Computed values

r²SCAN predicts that ZnRh$_2$Sc (space group P4/mmm) has an interband ε2 (0.5 eV) of 20, an interband ε2 (0.75 eV) of 50, an interband ε2 (1 eV) of 24, an interband ε2 (1.25 eV) of 18, an interband ε2 (1.5 eV) of 19 and an interband ε2 (2 eV) of 17.
r²SCAN predicts that ZnAu$_6$Sc$_2$ (space group P4$_2$/mnm) has a formation energy of -0.61 eV per atom.
r²SCAN gives CuNi$_3$Sr$_2$Sb$_4$ (space group P$\bar{4}$m2) a states at the Fermi level of 0.46 per eV per atom.
r²SCAN+rVV10 gives PtSr$_6$N (space group C2/m) a states at the Fermi level per eV per atom of its element (Sr 4d) of 0.61, a states at the Fermi level per eV per atom of its element (Pt 5d) of 0.040 and a states at the Fermi level per eV per atom of its element (N 2p) of 0.23.